PET-OMat-S (machine-learned potential) run on RuPtGa₂ (P4/mmm), neutral Pt vacancy (VPt), 32-atom cell, from the pure elements finished: formation energy = 1.09 eV
EAM (force field) run on Co₂PtNi₃ (R-3m) finished: bulk modulus = 200 GPa
HISS run on Ga₂Al₅N₇ (Imm2), C at the N position (CN) (site 2 of 4), 7.14% C finished: theoretical gap between filled and empty levels = 2.079 eV, net spin moment of the cell = 1 μB, largest spin moment on one atom = 0.502 μB
rMS-RPBEl run on Ba₂CaMg₃ (P4/mmm), Sr at the Ca position (SrCa), 1 in 4 finished: density of states within about 0.4 eV of the Fermi level = 0.950 states/eV per atom
hybrid DFT (HSE06) run on LaCrP₂O₈ (P-3), Ge at the P position (GeP), 1 in 6 finished: substitution energy = 5.42 eV
DFT (r2SCAN) run on Au₅Ag₄Zn₄ (I4/m) finished: volume = 16.4 Å³/atom
hybrid DFT (HSE06) run on Ba4LiCu2AgAs4 (Cm) finished: density = 4.908 g/cm³, mean distance to the nearest neighbour = 2.671 Å, lattice constant a = 15.26 Å, lattice constant b = 4.865 Å, lattice constant c = 9.943 Å, β of the conventional cell = 90.08 °
PET-OMAD-S (machine-learned potential) run on ordered Ga₀.₈Al₀.₂P₀.₈As₀.₂ (I-4m2) finished: lowest optical phonon at the zone centre (negative if imaginary) = 67.12 cm⁻¹
SOGGA run on trirutile-type NiTa₂O₆, Cd at the Ta position (CdTa), 1 in 8 finished: theoretical gap between filled and empty levels = 0.000 eV
hybrid DFT (HSE06) run on 2H-WTe₂, Ge at the W position (GeW), 1 in 8 finished: theoretical gap between filled and empty levels = 0.000 eV
PBEsol+DMFT run on AgCo₄MnTe₇Se (R3m) finished: largest lasting moment of a d shell in the paramagnet = 3.795 μB, largest instantaneous moment of a d shell = 3.901 μB
r2SCAN+D3(BJ) run on (100)-oriented NbGeAs surface (P4/nmm), 7.1 Å film finished: work function = 4.43 eV
DFT (r2SCAN) run on (100)-oriented CoNi₃ surface (Imm2), 3.7 Å film finished: work function = 4.26 eV
DFT (r2SCAN) run on Zr₆MnSn₂ (P-62m) finished: formation energy = -0.36 eV/atom
DFT-PBEsol run on (110)-oriented RbAlS₂ surface (Ama2), 7.8 Å film finished: surface energy = 0.59 J/m2
DFT-PBEsol run on Ti₂Cu₃Si (P6₃/mmc) finished: magnetic moment = 0.39 μB/atom
DFT-PBEsol run on kingstonite (Rh3S4) (C2/m), neutral Rh-on-S antisite (site 2 of 4), 42-atom cell finished: density of states within about 0.4 eV of the Fermi level = 0.334 states/eV per atom
MACE-MPA-0 (machine-learned potential) run on CoNi₃Ge₂Si₂ (Amm2), neutral H in an interstitial position (Hᵢ), 32-atom cell, from the pure elements finished: formation energy = 0.64 eV
HSE06+D3(BJ) run on Li₂PdBr₆ (P-31m), neutral native Li interstitial (Liᵢ), 27-atom cell, from the pure elements (remark: doubtful: it includes the strain energy of another functional's geometry) finished: formation energy = -2.55 eV
DFT (r2SCAN) run on (11-20)-oriented Mg₄RhPd₂Au surface (R-3m), 6.7 Å film finished: theoretical band gap = 0.00 eV
DFT-PBEsol run on Mg₃Pd₃In (R-3m), Au at the Pd position (AuPd), 1 in 12 finished: substitution energy = 0.49 eV
PET-OMAD-S (machine-learned potential) run on Au₈Sn (I4/mmm) finished: bulk modulus = 142 GPa
DFT (r2SCAN) run on ordered Si₀.₅Ge₀.₁₂₅Sn₀.₃₇₅ (R3) finished: lattice constant a = 10.16 Å, lattice constant c = 6.249 Å
HSE06+D3 run on LiScI4 (C2/m) finished: theoretical band gap = 2.61 eV